When TaO2H (space group R3m) is calculated with HSE06+D3, the calculated band gap is 4.6 eV.
Measurements on unstrained RuV (CsCl type, Pm-3m) find a band gap of 0 eV (a metal, no gap). When B2 RuV (space group Pm-3m) (-3% (111) biaxial strain, out-of-plane dimension fixed) is calculated with LDA, the calculated band gap is 0.0 eV.